At the mTASK level, Zn2SiO4 [Cmmm, no. 65] shows a me* of 0.30 mₑ.
According to r2SCAN, Rb2CaCd2Te4 [C2/m, no. 12] has a me* of 0.26 mₑ.
According to HSE06, MgZn3Ge2O8 [R-3m, no. 166] has a me* of 0.28 mₑ.
At the r2SCAN level, MgCdZn2S4 [P-42m] shows a me* of 0.21 mₑ.
At the r2SCAN level, Ra4Sr2Se5S [C2/m, no. 12] (remark: doubtful) shows a me* of 0.42 mₑ.
According to r2SCAN, Zn4TaPN6 [Cm, no. 8] (remark: doubtful) has a me* of 0.93 mₑ.
According to PBEsol, Li4AgAu3Te4 [C2/m, no. 12] has a me* of 0.22 mₑ.
According to mTASK, YAgSe2 [P-3m1, no. 164] has a me* of 0.63 mₑ.
At the HSE06 level, Ag2MgGeSeTe3 [Cm, no. 8] shows a me* of 0.12 mₑ.
At the PBEsol+D3(BJ) level, Ba4CuAuO4Cl2 [C2/m, no. 12] shows a me* of 0.90 mₑ.
According to rVV10, ZrN2O6F2 [P-3m1, no. 164] has a me* of 0.86 mₑ.
According to SOGGA11, Cd2HgZnSe4 [Cm] has a me* of 0.13 mₑ.